[DFT (LDA)] VPt8 (I4/mmm): near-Fermi-level density of states (DOS, window half-width ≈ 0.2 eV) = 1.024 states/eV per atom
[hybrid DFT (HSE06)] Au4Ga3P3 (P3m1): near-Fermi-level density of states (DOS, window half-width ≈ 0.2 eV) = 0.255 states/eV per atom
[DFT (r2SCAN)] Fe3 Ga1 Pt4 (Pmmm): near-Fermi-level density of states (DOS, window half-width ≈ 0.2 eV) = 0.501 states/eV per atom, spin polarization P close to the Fermi level = -55.26 %, largest atomic spin magnetic moment = 3.343 μB, μ_orb of the most magnetic element = 0.064 μB
[DFT (PBEsol)] Ru2 W3 (R-3m): near-Fermi-level density of states (DOS, window half-width ≈ 0.2 eV) = 0.715 states/eV per atom
[DFT (PBEsol)] Au4 In2 Sn1 (R-3m): near-Fermi-level density of states (DOS, window half-width ≈ 0.2 eV) = 0.313 states/eV per atom
[DFT (r2SCAN)] Hf2 N1 Sc1 (P6_3/mmc), -3% isotropic strain within the (10-10) plane: near-Fermi-level density of states (DOS, window half-width ≈ 0.2 eV) = 0.811 states/eV per atom, mean in-plane stress (negative in compression) = -9.394 GPa
[DFT (r2SCAN)] Cu2 Mg1 Y1 (P6_3/mmc), under an applied pressure of 10 GPa: near-Fermi-level density of states (DOS, window half-width ≈ 0.2 eV) = 0.675 states/eV per atom
[DFT (LDA)] In2 Pt5 Sc1 (I4/mmm), +1.5% (001) biaxial strain, out-of-plane dimension fixed: near-Fermi-level density of states (DOS, window half-width ≈ 0.2 eV) = 0.277 states/eV per atom
[DFT (PBEsol)] BaSrTiRuO6 (F-43m), +1.5% uniaxial strain along [111]: near-Fermi-level density of states (DOS, window half-width ≈ 0.2 eV) = 0.281 states/eV per atom, spin polarization P close to the Fermi level = -50.84 %, largest atomic spin magnetic moment = 1.135 μB, elastic strain energy = 2.080 meV/atom, uniaxial tensile stress (negative in compression) = 3.664 GPa
[HSE06+D3(BJ)] 1T-PdSe2 (P-3m1), started as octahedral (1T): near-Fermi-level density of states (DOS, window half-width ≈ 0.2 eV) = 0.289 states/eV per atom, mean Fermi velocity ⟨vF⟩ = 6.298 10⁵ m/s, energy relative to the Pnnm phase = -54.43 meV/atom
[DFT (PBEsol)] Ru1 V7 (I4/mmm), -1.5% [001] uniaxial strain: near-Fermi-level density of states (DOS, window half-width ≈ 0.2 eV) = 1.054 states/eV per atom, elastic strain energy = 2.089 meV/atom, uniaxial tensile stress (negative in compression) = -3.562 GPa
[SCAN] Au1 Ca1 Ga2 Pd1 (I-4m2), under an applied pressure of 2.5 GPa: near-Fermi-level density of states (DOS, window half-width ≈ 0.2 eV) = 0.421 states/eV per atom
[LAK] Pt1 W8 (I4/mmm), under an applied pressure of 4 GPa: near-Fermi-level density of states (DOS, window half-width ≈ 0.2 eV) = 0.680 states/eV per atom
[DFT (PBEsol)] Y3IrAl3SnGe (P-6): near-Fermi-level density of states (DOS, window half-width ≈ 0.2 eV) = 0.258 states/eV per atom
[DFT (r2SCAN)] Co2 Ga1 Hf2 Pt2 Zn1 (P-4m2): near-Fermi-level density of states (DOS, window half-width ≈ 0.2 eV) = 0.233 states/eV per atom, spin polarization P close to the Fermi level = 95.36 %, largest atomic spin magnetic moment = 1.564 μB
[DFT (LDA)] Ge2 Np1 Rh2 (I4/mmm): near-Fermi-level density of states (DOS, window half-width ≈ 0.2 eV) = 2.136 states/eV per atom, spin polarization P close to the Fermi level = 77.23 %, largest atomic spin magnetic moment = 3.532 μB
[AM05] In3 Pd4 Y2 (P-3m1): near-Fermi-level density of states (DOS, window half-width ≈ 0.2 eV) = 0.459 states/eV per atom
[LAK] As2 Rb2 S1 Sc2 (I4/mmm): near-Fermi-level density of states (DOS, window half-width ≈ 0.2 eV) = 0.221 states/eV per atom
[LAK] Au1 Ga4 Pt3 Sr2 (P-4m2): near-Fermi-level density of states (DOS, window half-width ≈ 0.2 eV) = 0.458 states/eV per atom
[vdW-DF2] Cu1 Pd1 Ti4 (P4/mmm): near-Fermi-level density of states (DOS, window half-width ≈ 0.2 eV) = 0.591 states/eV per atom
[DFT (r2SCAN)] LaYAg3Zn (Cm), +1% biaxial strain in the (100) plane: near-Fermi-level density of states (DOS, window half-width ≈ 0.2 eV) = 0.684 states/eV per atom, elastic strain energy = 1.176 meV/atom, mean in-plane stress (negative in compression) = 0.782 GPa
[hybrid DFT (HSE06)] Ge1 Ru3 Si2 Ta3 (P-62m): near-Fermi-level density of states (DOS, window half-width ≈ 0.2 eV) = 0.412 states/eV per atom
[DFT (PBEsol)] NbTa2VC3 (R3m): near-Fermi-level density of states (DOS, window half-width ≈ 0.2 eV) = 0.478 states/eV per atom
[optPBE-vdW] RhAuCu4 (Pmmm), +3% biaxial strain in the (001) plane, other dimensions held: near-Fermi-level density of states (DOS, window half-width ≈ 0.2 eV) = 0.755 states/eV per atom
[hybrid DFT (HSE06)] Ba1 Mg1 P2 Zn5 (P4/mmm) (remark: doubtful): near-Fermi-level density of states (DOS, window half-width ≈ 0.2 eV) = 0.262 states/eV per atom
[HSEsol] Al5 Ti1 Zn2 (C2/m), +2% isotropic strain within the (010) plane: near-Fermi-level density of states (DOS, window half-width ≈ 0.2 eV) = 0.251 states/eV per atom, elastic strain energy = 6.953 meV/atom, mean in-plane stress (negative in compression) = 3.462 GPa
[DFT (PBEsol)] Ir3 Sc2 Ti2 (R-3m), +1.5% [1-100] uniaxial strain: near-Fermi-level density of states (DOS, window half-width ≈ 0.2 eV) = 0.476 states/eV per atom, elastic strain energy = 1.996 meV/atom, uniaxial tensile stress (negative in compression) = 2.666 GPa
[hybrid DFT (HSE06)] Fe2 Ge2 Y1 (I4/mmm): near-Fermi-level density of states (DOS, window half-width ≈ 0.2 eV) = 0.225 states/eV per atom, spin polarization P close to the Fermi level = -31.74 %, largest atomic spin magnetic moment = 3.115 μB
[r2SCAN+SOC] Co1 Pt1 Ti1 Zn1 (F-43m) (remark: not the ground state): near-Fermi-level density of states (DOS, window half-width ≈ 0.2 eV) = 0.339 states/eV per atom, largest atomic spin magnetic moment = 1.458 μB, largest orbital moment magnitude on any atom = 0.027 μB
[hybrid DFT (HSE06)] Au2 Bi1 In1 Sn1 (C2/m): near-Fermi-level density of states (DOS, window half-width ≈ 0.2 eV) = 0.326 states/eV per atom
[BEEF-vdW] B1 Si1 Ti3 (Cmcm), under an applied pressure of 4 GPa: near-Fermi-level density of states (DOS, window half-width ≈ 0.2 eV) = 0.720 states/eV per atom
[WC] N3 Nb2 V1 (R32): near-Fermi-level density of states (DOS, window half-width ≈ 0.2 eV) = 0.148 states/eV per atom